formula	case	functional	remark	result
SiHBr* → SiH* + Br* on the Si-terminated (10-11) surface of hexagonal MoSi2	-	harmonic transition-state theory on RPBE//rev-vdW-DF2	-	log₁₀ of the forward rate constant k_f (s⁻¹) at 200 °C 8.5; log₁₀ of the forward rate constant k_f (s⁻¹) at 300 °C 9.2; log₁₀ of the forward rate constant k_f (s⁻¹) at 400 °C 9.7
CC(O)O(ads) → CO2(ads) + C(ads) on Ru(10-15)	-	harmonic transition-state theory on rev-vdW-DF2	this method missed its lab check on barriers	log₁₀ of the forward rate constant k_f (s⁻¹) at 200 °C 2.5; log₁₀ of the forward rate constant k_f (s⁻¹) at 300 °C 4.5; log₁₀ of the forward rate constant k_f (s⁻¹) at 400 °C 5.9; log10 of the reverse rate coefficient in s⁻¹ per surface site at 300 °C, for unit coverages of the reacting species 4.2
reaction RhO(cod)* → RhO* + cod* on Rh(111)	cod: 1,5-cyclooctadiene	harmonic transition-state theory on rev-vdW-DF2	this method missed its lab check on barriers; DFT didn't follow the whole path	log₁₀ of the forward rate constant k_f (s⁻¹) at 200 °C -5.7; log₁₀ of the forward rate constant k_f (s⁻¹) at 300 °C -2.4; log₁₀ of the forward rate constant k_f (s⁻¹) at 400 °C -0.1; log10 of the reverse rate coefficient in s⁻¹ per surface site at 300 °C, for unit coverages of the reacting species 6.8
dissociation of adsorbed SiSiSi into adsorbed Si2 and Si on Mo(321)	-	harmonic transition-state theory on RPBE//rev-vdW-DF2	an adsorbate's atoms are at most weakly bonded to each other	log₁₀ of the forward rate constant k_f (s⁻¹) at 200 °C 8.5; log₁₀ of the forward rate constant k_f (s⁻¹) at 300 °C 9.3; log₁₀ of the forward rate constant k_f (s⁻¹) at 400 °C 9.8; log10 of the reverse rate coefficient in s⁻¹ per surface site at 300 °C, for unit coverages of the reacting species 8.5
the reaction SiH2* → SiH* + H* on Ir(211)	-	harmonic transition-state theory on RPBE//rev-vdW-DF2	the saddle is mainly another motion than the bond's breaking	log₁₀ of the forward rate constant k_f (s⁻¹) at 200 °C 11.4; log₁₀ of the forward rate constant k_f (s⁻¹) at 300 °C 11.6; log₁₀ of the forward rate constant k_f (s⁻¹) at 400 °C 11.7; log10 of the reverse rate coefficient in s⁻¹ per surface site at 300 °C, for unit coverages of the reacting species -2.3
Al(CH2CHCH2)Cl2* → Al(CH2CHCH2)Cl* + Cl* on Al/Co-terminated CoAl(110)	-	harmonic transition-state theory on optB88-vdW//rev-vdW-DF2	the same calculation in rev-vdW-DF2 missed its lab check on barriers	log₁₀ of the forward rate constant k_f (s⁻¹) at 200 °C 10.8; log₁₀ of the forward rate constant k_f (s⁻¹) at 300 °C 11.1; log₁₀ of the forward rate constant k_f (s⁻¹) at 400 °C 11.3; log10 of the reverse rate coefficient in s⁻¹ per surface site at 300 °C, for unit coverages of the reacting species 10.5; log10 of the reaction probability per gas-surface collision at 300 °C 0.0
*CH3CHCH2 → *CH3CHCH + *H on Al3Ti(110) (Al-terminated)	-	harmonic transition-state theory on r²SCAN+rVV10//rev-vdW-DF2	the same calculation in rev-vdW-DF2 missed its lab check on barriers	log₁₀ of the forward rate constant k_f (s⁻¹) at 200 °C 5.5; log₁₀ of the forward rate constant k_f (s⁻¹) at 300 °C 6.9; log₁₀ of the forward rate constant k_f (s⁻¹) at 400 °C 7.9; log10 of the reverse rate coefficient in s⁻¹ per surface site at 300 °C, for unit coverages of the reacting species 5.6; log10 of the reaction probability per gas-surface collision at 300 °C -7.1
CH3OH_ad → CH3O_ad + H_ad on RhSi(011) (MnP-type, Si-terminated, axes b < a < c)	-	harmonic transition-state theory on r²SCAN+rVV10//rev-vdW-DF2	the same calculation in rev-vdW-DF2 missed its lab check on barriers	log₁₀ of the forward rate constant k_f (s⁻¹) at 200 °C 11.0; log₁₀ of the forward rate constant k_f (s⁻¹) at 300 °C 11.2; log₁₀ of the forward rate constant k_f (s⁻¹) at 400 °C 11.4; log10 of the reverse rate coefficient in s⁻¹ per surface site at 300 °C, for unit coverages of the reacting species 3.2; log10 of the reaction probability per gas-surface collision at 300 °C 0.0
surface reaction N(CH3)2(ads) + NH3(ads) → HN(CH3)2(ads) + NH2(ads) on W(110)	-	harmonic transition-state theory on optB88-vdW//rev-vdW-DF2	the same calculation in rev-vdW-DF2 missed its lab check on barriers	log10(k_f/s⁻¹) at 200 °C, per site at unit coverages 5.6; log10(k_f/s⁻¹) at 300 °C, per site at unit coverages 6.7; log10(k_f/s⁻¹) at 400 °C, per site at unit coverages 7.5; log10 of the reverse rate coefficient in s⁻¹ per surface site at 300 °C, for unit coverages of the reacting species 6.4
dissociation of Al(N(CH3)2)3Br* into Al(N(CH3)2)2Br* and N(CH3)2* on Al/Sc-terminated Al3Sc(111)	-	harmonic transition-state theory on RPBE//rev-vdW-DF2	-	log₁₀ of the forward rate constant k_f (s⁻¹) at 200 °C 6.9; log₁₀ of the forward rate constant k_f (s⁻¹) at 300 °C 8.1; log₁₀ of the forward rate constant k_f (s⁻¹) at 400 °C 8.9; log10 of the reverse rate coefficient in s⁻¹ per surface site at 300 °C, for unit coverages of the reacting species 3.3
CH3CH(CH2)CH3 detachment step on Al–Rh-terminated RhAl(110) (Al(CH3CH(CH2)CH3)2(acac)* → Al(CH3CH(CH2)CH3)(acac)* + CH3CH(CH2)CH3*)	acac: acetylacetonate	harmonic transition-state theory on RPBE//rev-vdW-DF2	only an estimate, as no saddle converged; the reactant is unbound in this method, so this means little	log₁₀ of the forward rate constant k_f (s⁻¹) at 200 °C 5.6; log₁₀ of the forward rate constant k_f (s⁻¹) at 300 °C 6.8; log₁₀ of the forward rate constant k_f (s⁻¹) at 400 °C 7.6
SiH4* + Br* → SiH3* + HBr* on the Si-terminated C49-TiSi2(021) surface (lattice parameters a < c < b)	-	harmonic transition-state theory on rev-vdW-DF2	this method missed its lab check on barriers; DFT didn't follow the whole path	log10(k_f/s⁻¹) at 200 °C, per site at unit coverages 4.1; log10(k_f/s⁻¹) at 300 °C, per site at unit coverages 5.5; log10(k_f/s⁻¹) at 400 °C, per site at unit coverages 6.5; log10 of the reverse rate coefficient in s⁻¹ per surface site at 300 °C, for unit coverages of the reacting species 10.3
N(CH3)2* → CH3NCH2* + H* on Hf/N-terminated HfN(100)	-	harmonic transition-state theory on rev-vdW-DF2	this method missed its lab check on barriers; the program warned about an electronic state; the barrier may be too low, as DFT didn't follow the whole path	log₁₀ of the forward rate constant k_f (s⁻¹) at 200 °C 4.2; log₁₀ of the forward rate constant k_f (s⁻¹) at 300 °C 5.6; log₁₀ of the forward rate constant k_f (s⁻¹) at 400 °C 6.5; log10 of the reverse rate coefficient in s⁻¹ per surface site at 300 °C, for unit coverages of the reacting species 6.5
CH3C(CH3)NCH* → CH3C(CH3)NC* + H* on Ni/Si-terminated NiSi(111)	-	harmonic transition-state theory on rev-vdW-DF2	this method missed its lab check on barriers	log₁₀ of the forward rate constant k_f (s⁻¹) at 200 °C 0.9; log₁₀ of the forward rate constant k_f (s⁻¹) at 300 °C 2.9; log₁₀ of the forward rate constant k_f (s⁻¹) at 400 °C 4.3; log10 of the reverse rate coefficient in s⁻¹ per surface site at 300 °C, for unit coverages of the reacting species 3.0